(100) PSb2Y3 surface (I4/mmm, No. 139), 4.2 Å thick
functional: HSE06
computed band gap: 1.02 eV

Ni2SbZr2, (100) film, ~10 Å thick, indexed on the ordered crystal's axes
functional: HSE06
density of states within about 0.2 eV of the Fermi level: 0.423 states/eV per atom

Mo8W (I4/mmm, No. 139), neutral W antisite on the Mo site (next to 8 Mo), supercell size: 27 atoms
functional: r²SCAN
mean outward shift of the defect site's first shell of neighbours: 0.001 Å
largest shift of a host atom: 0.001 Å

CdZn6Te7 (R3m)
functional: HSE06
lattice constant a: 4.384 Å
lattice constant c: 75.41 Å

C3La2MoW (Cm, No. 8), B replacing C (next to 1 Mo and 1 W), x_B = 6.67%
functional: r²SCAN+SOC
density of states within about 0.4 eV of the Fermi level: 0.470 states/eV per atom

BaYP2O8 (P-3m1), Si substituting for P, 1 in 6
functional: PBEsol
substitution energy: 1.96 eV

TaNi2Te3, Pd substituting for Ni (9-fold site) in a sheet, 1 in 12
functional: SevenNet-l3i5 (machine-learned potential)
substitution energy: 0.13 eV

rhombohedral barium titanate (R3m, No. 160), Cr replacing Ti, x_Cr = 7.14%
functional: r²SCAN
net spin moment of the cell: 2 μB
largest spin moment on one atom: 1.794 μB

Al3V2 (C2/m, No. 12)
functional: optPBE-vdW
bulk modulus: 125 GPa

AuCu4Sn3 (Pmm2, No. 25), neutral Sn vacancy (site 1 of 3), supercell size: 32 atoms
functional: GAM
density of states within about 0.4 eV of the Fermi level: 0.416 states/eV per atom

Co3CuMn2Ni2 (Fmmm, No. 69)
functional: BEEF-vdW
net moment: 1.55 μB per atom

CCrNZr (R3m, No. 160)
functional: rMGGAC
remark: not the ground state
density of states within about 0.4 eV of the Fermi level: 0.214 states/eV per atom
spin polarisation near the Fermi level: 54.60 %
largest spin moment on one atom: 2.799 μB

MgNi8Y3 (Cm, No. 8), neutral Ni vacancy (site 2 of 4), supercell size: 36 atoms
functional: r²SCAN
density of states within about 0.4 eV of the Fermi level: 0.752 states/eV per atom

InZn3, (001) film, approximately 8 Å thick, with Al on the outermost In sites
functional: LDA
density of states within about 0.2 eV of the Fermi level: 0.347 states/eV per atom

ZrS2Br2 (C2/m), sheet, 3 layers
functional: SevenNet-0+D3(BJ) (machine-learned potential)
cleavage energy: 0.27 J/m²

(100) ordered MgSe0.8Te0.2 surface (I-4m2, No. 119), 6.4 Å thick
functional: r²SCAN
electron affinity: 2.99 eV

Au4C6SSe5 (P1, No. 1)
functional: PET-OMAD-S (machine-learned potential)
elastic Debye temperature: 171.8 K

Al6CuNi2Pt3 (Cmmm, No. 65)
functional: r²SCAN
density of states within about 0.4 eV of the Fermi level: 0.339 states/eV per atom

(10-11) 2H-silicon surface, d_slab = 4.4 Å, hydrogen termination
functional: HSE12s
computed band gap: 2.48 eV
lab value: bulk Si (4H, P63/mmc): optical gap 1.2 eV (single crystal)

Ge4Mo4Ti3Zr (Pm, No. 6)
functional: PET-OMat-S (machine-learned potential)
energy of formation: -0.49 eV per atom

Pt5Ni (P-62m), (10-10) surface, 8.1 Å film
functional: PBEsol
mean distance to the nearest neighbour: 2.589 Å
distance between the film's outermost nuclei: 6.602 Å
shortest distance between two atoms: 2.565 Å

Ni8P (I4/mmm, No. 139), Pt replacing Ni (next to 11 Ni and 1 P), site fraction 1/24
functional: r²SCAN+rVV10
density of states within about 0.4 eV of the Fermi level: 0.962 states/eV per atom
spin polarisation near the Fermi level: -52.50 %
net spin moment of the cell: 12.06 μB
largest spin moment on one atom: 0.657 μB

MoNbS4 (Pmmn, No. 59), sheet, 1-layer slab
functional: r²SCAN+D3(BJ)
energy of formation: -1.06 eV per atom

(101) Ga10La2Pd surface (I4/mmm, No. 139), 4.3 Å thick
functional: r²SCAN
surface energy: 0.98 J/m²